Crystal & Case & Functional & Remark & Initial-state part of the O 1s shift (relative to the substrate's own line) [eV] \\
\hline
α-quartz SiO2(10-10) with 7.6 vicinal silanols per nm² & O atom (bonded to O and Si of the surface) of reacted atomic O (turned into HO2 (with OH from the slab, on Si)), coverage 0.76 per nm² & r2SCAN ΔSCF on r2SCAN+rVV10 geometries & its lab check passed, but had no case like this; other products may be lower & 1.14 \\
hydroxylated (1̄11) face of monoclinic-phase HfO₂ bearing 2.3 terminal and 2.3 bridging OH groups per square nanometer & O atom (bonded to C; one of 3 alike) of intact adsorbed dicobalt hexacarbonyl tert-butylacetylene, surface coverage 0.76 nm⁻² & r2SCAN ΔSCF on r2SCAN+rVV10 geometries & its lab check passed, but had no case like this & 3.28 \\
La₂O₃(0001) (hexagonal, hydroxylated, 10.0 OH/nm²) & surface O atom (bonded to 5 La; 3.3 Å below the adsorbate-free surface's top heavy atom) beside reacted F2 (split into 2 × F (on La)), surface coverage 0.83 nm⁻² & r2SCAN ΔSCF on r2SCAN+rVV10 geometries & its lab check passed, but had no case like this; one of several forms of this termination; the surface is metastable, as it has a lower form; the substrate's O line converged slowly; other products may be lower & -0.07 \\